DFT-LDA run on alpha-GaPO4 [P3_121], under biaxial strain of +3.6% in the (0001) plane finished: perpendicular strain ε⊥ along the (0001) normal = -1.724 %
DFT (PBE) run on In2GaAlO6 [R3], +1.6% biaxial strain in the (0001) plane finished: perpendicular strain ε⊥ along the (0001) normal = -1.166 %
r2SCAN meta-GGA run on Nb2CAs MAX phase [P6_3/mmc], under biaxial strain of -0.75% in the (0001) plane finished: perpendicular strain ε⊥ along the (0001) normal = 0.643 %
PBE+D3(BJ) run on In3GaTe2Se2 [P3m1], +0.5% biaxial strain in the (0001) plane finished: perpendicular strain ε⊥ along the (0001) normal = -0.371 %
DFT (PBEsol) run on rhombohedral TlRbYb2S2Se2 [R3m], under biaxial strain of -1.2% in the (0001) plane finished: perpendicular strain ε⊥ along the (0001) normal = 1.104 %
DFT (PBE) run on hexagonal CuAl5Ir [P-6m2], under biaxial strain of +3% in the (0001) plane finished: perpendicular strain ε⊥ along the (0001) normal = -2.913 %
DFT (PBE) run on trigonal Ni2Co4Fe3Si3 [P-3m1], under biaxial strain of +2% in the (0001) plane finished: perpendicular strain ε⊥ along the (0001) normal = -1.548 %
DFT (PBEsol) run on NiAs-type MoN, under biaxial strain of +2.25% in the (0001) plane finished: perpendicular strain ε⊥ along the (0001) normal = -1.278 %
rev-vdW-DF2 run on hexagonal BN [P-6m2], under biaxial strain of +1.6% in the (0001) plane finished: perpendicular strain ε⊥ along the (0001) normal = 0.045 %
DFT-LDA run on Pb4SeTe3 [R-3m], -2.4% biaxial strain in the (0001) plane finished: perpendicular strain ε⊥ along the (0001) normal = 2.711 %
PBE+D3(BJ) run on beta-InSe [P63/mmc], +1.6% biaxial strain in the (0001) plane finished: perpendicular strain ε⊥ along the (0001) normal = -1.117 %
DFT (PBEsol) run on hexagonal AlTi [P-6m2], under biaxial strain of -1% in the (0001) plane finished: perpendicular strain ε⊥ along the (0001) normal = 0.564 %
DFT (PBEsol) run on anti-CdCl2-type Cs2O, under biaxial strain of -1.5% in the (0001) plane finished: perpendicular strain ε⊥ along the (0001) normal = 1.638 %
DFT (PBEsol) run on CdInAlO4 [R3m], +0.75% biaxial strain in the (0001) plane finished: perpendicular strain ε⊥ along the (0001) normal = -0.657 %
DFT (PBEsol) run on Hf2TiNbN4 [R3m], +1% biaxial strain in the (0001) plane finished: perpendicular strain ε⊥ along the (0001) normal = -0.943 %
DFT (PBE) run on rhombohedral BaTiO3 [R3m], +2.4% biaxial strain in the (0001) plane finished: perpendicular strain ε⊥ along the (0001) normal = -0.517 %
DFT (PBEsol) run on rhombohedral GeSi7 [R3], under biaxial strain of -1.5% in the (0001) plane finished: perpendicular strain ε⊥ along the (0001) normal = 0.854 %
r2SCAN meta-GGA run on rhombohedral TaGe2Sb [R3m], under biaxial strain of +1% in the (0001) plane finished: perpendicular strain ε⊥ along the (0001) normal = -0.594 %
PBE+D3(BJ) run on trigonal WSSe [P-3m1], under biaxial strain of +2.4% in the (0001) plane finished: perpendicular strain ε⊥ along the (0001) normal = -0.824 %
DFT (PBEsol) run on RuCu4Al10 [R-3m], +2.4% biaxial strain in the (0001) plane finished: perpendicular strain ε⊥ along the (0001) normal = -1.695 %
PBE+D3(BJ) run on trigonal Ga3InTeSe3 [P3m1], under biaxial strain of +2% in the (0001) plane finished: perpendicular strain ε⊥ along the (0001) normal = -1.669 %
DFT (PBEsol) run on Mg2STe [P3m1], +1% biaxial strain in the (0001) plane finished: perpendicular strain ε⊥ along the (0001) normal = -1.155 %
DFT (PBE) run on rhombohedral AlGa3O6 [R3], under biaxial strain of -1% in the (0001) plane finished: perpendicular strain ε⊥ along the (0001) normal = 0.669 %
r2SCAN meta-GGA run on hexagonal Pt4GeV [P-6m2], under biaxial strain of +1.2% in the (0001) plane finished: perpendicular strain ε⊥ along the (0001) normal = -1.041 %
DFT (PBE) run on rhombohedral Al5PAs4 [R3m], under biaxial strain of +1% in the (0001) plane finished: perpendicular strain ε⊥ along the (0001) normal = -0.484 %
DFT (PBEsol) run on hexagonal Mn2Ba2Sb2O [P6_3/mmc], under biaxial strain of +2% in the (0001) plane finished: perpendicular strain ε⊥ along the (0001) normal = -1.628 %
r²SCAN+D3(BJ) run on t-Te, under biaxial strain of -0.8% in the (0001) plane finished: perpendicular strain ε⊥ along the (0001) normal = 0.502 %
DFT (PBE) run on trigonal LuLaO3 [P3m1], under biaxial strain of +1.2% in the (0001) plane finished: perpendicular strain ε⊥ along the (0001) normal = -1.312 %
DFT (PBE) run on trigonal Nb4CN3 [P3m1], under biaxial strain of -2.25% in the (0001) plane finished: perpendicular strain ε⊥ along the (0001) normal = 1.711 %
DFT (PBEsol) run on trigonal AlGa2As3 [P3m1], under biaxial strain of -1.5% in the (0001) plane finished: perpendicular strain ε⊥ along the (0001) normal = 0.790 %
r2SCAN meta-GGA run on hexagonal ZnK6Se4 [P6_3mc], under biaxial strain of +1.5% in the (0001) plane finished: perpendicular strain ε⊥ along the (0001) normal = -1.518 %
PBE+D3(BJ) run on trigonal Mo2Se3Te [P3m1], under biaxial strain of -2% in the (0001) plane finished: perpendicular strain ε⊥ along the (0001) normal = 0.868 %